Simulation summary

| Crystal | System | Functional | Remark | ⁷¹Ga QCC (C_Q) [MHz] |
|---|---|---|---|---|
| InGaZnO4 (amorphous, quench rate = 3 K/ps) | Ga atom (bonded to 4 O; 2.93 Å from the defect) at an O vacancy holding two H (charge 0; as two H on metals; the missing O was bonded to 3 Ga; nearest metals Ga at 1.6 Å, Ga at 2.1 Å, Ga at 2.8 Å, Ga at 2.9 Å and Zn at 3.3 Å) | LAK on r²SCAN geometries | such values missed their lab check; a learned potential made the glass; includes a lasting rearrangement of the glass | 18.2 |